DFT results

According to WC, HfTaTi₂Ge₄Si₄ (C222, No. 21) (remark: doubtful: it includes the strain energy of another functional's geometry) has an enthalpy of mixing ΔH_mix from the F222 end members HfTiGe₂Si₂ and TaTiGe₂Si₂ of -5.646 meV atom⁻¹.